formula & symmetry & case & theory & remark & surface energy σ [J/m2] & experiment \\
\hline
zinc-blende copper(I) chloride(110) surface & F-43m & 9.6-Å-thick slab & optB86b-vdW & doubtful: it includes the strain energy of another functional's geometry & 0.2 & - \\
rock-salt titanium nitride(001) surface & - & 17.0-Å-thick slab & AM05 & doubtful: it includes the strain energy of another functional's geometry & 1.5 & - \\
BaNi2PAs & I4mm & (100) surface, 7.9 Å film & LDA & doubtful: it includes the strain energy of another functional's geometry & 1.0 & - \\
Ta3Ti & Cmmm & (010) surface, 4.7 Å film & PBE & - & 2.2 & - \\
TaTe4 & P4/mcc & (100) surface, 13.2 Å film & PBE & - & 0.1 & - \\
dhcp copper(10-10) surface & - & 6.7-Å-thick slab & rSCAN & doubtful: it includes the strain energy of another functional's geometry & 1.6 & Cu (Fm-3m): mean surface energy 1.67 J/m² (solid-vapour, used for boundary data at 1065 C) \\
ordered Hg0.5Zn0.5Te(11-20) surface & R3m & 8.9-Å-thick slab & PBEsol & - & 0.2 & - \\
CaZn2Sb2(10-11) surface & P-3m1 & 3.5-Å-thick slab & r2SCAN & doubtful: it includes the strain energy of another functional's geometry & 0.4 & - \\
FePtNi2(110) surface & Pmmm & 4.1-Å-thick slab & EAM (force field) & - & 2.2 & - \\
Cs2LiVS4(100) surface & Fddd & 7.3-Å-thick slab & revPBE & doubtful: it includes the strain energy of another functional's geometry & 0.7 & - \\
cubic KBH4 & F-43m & (110) surface, 11.9 Å film & PBE & - & 0.2 & - \\
ordered ZrSi1.5Ge0.5(100) surface & C2 & 6.7-Å-thick slab & PBE & - & 1.6 & - \\